CHC adsorbed on W(110), simulation cell of 1.14 nm² in the surface plane
functional: r2SCAN+rVV10//rev-vdW-DF2
remark: a forced packing, past saturation
ΔE_f per adsorbate at 7.9 nm^-2 vs. CH₄(g) and H₂(g), mean: 1.86 eV